CeMnSn [C2/m], (100) surface by DFT-r2SCAN (remark: on (100), next to Ce and Sn) => r²SCAN co-adsorption energy of adjacent H₂ fragments 0.00 eV
scheelite SrWO₄ [I4₁/a], Y_Sr by the study of a defect in HSE06 (with r2SCAN's lattice and size correction) => HSE06 donor ionization energy 0.99 eV, deepest defect level from the nearest band edge (HSE06) 0.99 eV
Sc₂SbTe [P6₃/mmc] by DFT-r2SCAN => incompressibility 69 GPa
BaLu₂Se₄ [Pnma] by r2SCAN+rVV10 => calculated energy gap 1.62 eV
SrBe(PO4)F [P21/c], (10-2) surface by r2SCAN+rVV10 => semilocal electron affinity χ = E_vac − EC 0.45 eV, ionisation energy I at the semilocal level 7.23 eV
SrGa₂O₄ [P2₁/c] by an optimally tuned hybrid with spin-orbit coupling => calculated energy gap 6.13 eV [measured: SrGa2O4 (phase not stated): optical gap = 4.7 eV (optical absorption)]
Bi₄SeS₂ [R-3m] by r2SCAN+D4 => density ρ 7.89 g cm⁻³, energy above the convex hull of competing phases 42 meV atom⁻¹, total DOS at the Fermi energy 0.11 per eV per atom
GaAlSb₂(11-20) surface [R3m] by the study of adsorption in HSE06+D4 (starting from r2SCAN's structures) => HSE06-D4 adsorption energy of CO -0.72 eV
CaSi₇N₁₀ [Pc], P_Si by the study of a defect in HSE06 (with r2SCAN's lattice and size correction) => acceptor transition level of the defect above the valence band maximum (HSE06) 3.70 eV, deepest defect level from the nearest band edge (HSE06) 1.40 eV, HSE06 dopant donor ionization energy EC − ED 1.40 eV
Sn(111) surface [Fm-3m] by DFT-r2SCAN => surface energy σ 0.32 J/m2 [measured: Sn (phase not stated): mean surface energy = 0.68 J/m² (at melting point)]
AgMgGaTe₃ [Cm] by DFT-HSE06 => net magnetization 0.00 Bohr magnetons per atom
Ba₄Nb₂O₉ [P6₃/m] by HSE06 (on a learned potential's structures, which DFT didn't relax again where its forces were small, with any size correction from that potential's own relaxations, and in HSE06's lattice) => Em (Cu_i, lowest-barrier path, HSE06) 1.525 eV
rock salt ScS by the RPA on two polymorphs (on r2SCAN's orbitals) => energy above the other polymorph in the random phase approximation 10 meV atom⁻¹
LiScGeO4 [Pnma] by DFT-r2SCAN => net magnetization 0.00 Bohr magnetons per atom
K₂Y₂B₂TeO₁₀ [P2₁/c] by G0W0@r2SCAN (with r2SCAN's spin-orbit coupling added) => calculated smallest direct gap from G0W0 with spin-orbit coupling 6.20 eV, calculated difference between the direct and fundamental band gaps (G0W0+SOC) 0.01 eV
La₅Ru₂ [C2/c] by DFT-r2SCAN => average volume per atom 30.1 Å³ per atom
SiSe [Cmc21] by r2SCAN+D4 => calculated smallest direct band-gap energy Eg,dir 0.70 eV, calculated band gap with SOC 0.55 eV
AgZnGaTe3 [I-42d] by DFT-HSE06 => calculated energy gap 1.40 eV
BaSr₂Sn₃O₉ [C2], neutral Vac_O by DFT-r2SCAN => change in net magnetic moment per vacancy 0.00 μ_B
alpha-MoGe₂, single antimony impurity atom by DFT-r2SCAN => enthalpy of dissolution per Sb atom 0.37 eV, enthalpy of dissolution per Sb atom at saturation 0.37 eV, volume change per Sb solute atom 6.8 Å^3
ScMnOs [Cmcm] by DFT-r2SCAN => largest site-resolved magnetic moment 3.27 μ_B, magnetization 0.04 T, magnitude of the spin polarisation P at the Fermi energy 12 %, magnetic energy difference ΔE = E_other − EFM (lowest-energy other order) -156 meV per magnetic atom
Y₂V₃O₉ [P2₁] by r2SCAN+U => G 87 GPa, Young's modulus (Y) 222 GPa
NbRuB [Pmma] by DFT-r2SCAN => G 146 GPa, Young's modulus (Y) 375 GPa
LaAlTeO₆(10-10) surface [P312] by DFT-r2SCAN => surface energy σ 1.30 J/m2